| Formula | Space group | Theory | Remark | Result |
|---|---|---|---|---|
| tetragonal AuIn3Bi3 | I4mm | r²SCAN | - | volume per atom 27.3 A^3/atom |
| cubic V4N | Pm-3m | LDA | doubtful: it includes the strain energy of another functional's geometry | E_f -0.61 eV per atom |
| orthorhombic MgBe3SeTe3 | Amm2 | MACE-MPA-0 (machine-learned potential) | - | lowest zone-center optical phonon frequency (negative if imaginary) 56.92 cm^-1 |
| TaRuCu4 | F-43m | HISS | - | electronic density of states near the Fermi level (within about 0.2 eV) 0.414 states/eV per atom |